First-principles data

| compound | symmetry | method | heat of formation [eV atom⁻¹] |
|---|---|---|---|
| CaCrO3 | P-1, No. 2 | r2SCAN+U | -2.59 |
| Y10C3Bi4 | I4/mmm, No. 139 | r2SCAN+rVV10 | -0.77 |
| K2Cu2HfTe4 | C2/m, No. 12 | r2SCAN+rVV10 | -0.83 |
| TbTiSi | P4/nmm, No. 129 | r2SCAN | -0.73 |
| Na2TlPSe4 | P-421c | r2SCAN+rVV10 | -0.74 |
| NaFe2Mo2O8(OH)·H2O | Cm | r2SCAN+U | -1.72 |
| PtCuZn2 | Pmmn, No. 59 | r2SCAN | -0.40 |
| Ta3S2 | I4/mmm, No. 139 | r2SCAN+rVV10 | -0.75 |
| LuSc(BO3)2 | R-3 | r2SCAN | -3.30 |
| La2IrZnIn | P21/m | r2SCAN | -0.64 |
| Cs2NbBr6 | Fm-3m | r2SCAN+rVV10 | -1.59 |
| Ba2MgSn | Fm-3m | r2SCAN | -0.46 |
| KSbP2Se6 | P21, No. 4 | r2SCAN+rVV10 | -0.44 |
| FrBe2(BO3)F2 | R32, No. 155 | r2SCAN | -3.02 |
| Rb4VF6 | R-3c, No. 167 | r2SCAN+U | -2.96 |
| Y4RhSe2 | Cmcm, No. 63 | r2SCAN+rVV10 | -1.40 |
| Mg4Pd5Al | P4/mmm, No. 123 | r2SCAN | -0.77 |
| RbGaGeS4 | P21 | r2SCAN+rVV10 | -0.93 |
| Zr3InCN | P-3m1, No. 164 | r2SCAN | -1.17 |
| Ti2TaAu | P4/mmm | r2SCAN | -0.25 |
| MgNi2Ga2 | P-3m1, No. 164 | r2SCAN | -0.32 |
| La2MgPd3Al4 | P-4m2, No. 115 | r2SCAN | -0.72 |
| GaV2Cl6 | C2/m, No. 12 | r2SCAN+U+rVV10 | -1.38 |
| Ni2RhI6 | C2/m | r2SCAN+U+rVV10 | -0.24 |
| Ag2ZrS3 | C2/m, No. 12 | r2SCAN | -0.93 |
| Cs2NaRuCl6 | P-3m1, No. 164 | r2SCAN+rVV10 | -1.76 |
| Mg2Ni6N | Fm-3m, No. 225 | r2SCAN | -0.17 |
| SrIn2F6 | C2/c, No. 15 | r2SCAN | -3.01 |
| TbCr6Ge6 | Amm2 | r2SCAN | -0.19 |
| SbCl3F2 | I4, No. 79 | r2SCAN+rVV10 | -1.54 |
| Fe6Pd12N | R-3m, No. 166 | r2SCAN | -0.11 |
| C14H10N2O9Zn | C2/c, No. 15 | r2SCAN+rVV10 | -0.58 |